First-principles data

compound & theory & remark & adatom adsorption energy, E$_{ads}$ = E(slab+atom) − E(slab) − E(atom) [eV] \\
\hline
lone Ir ad-atom on Cu(100) & RPBE & the same calculation in r2SCAN+rVV10 missed its lab check on metal adatoms & -4.302 \\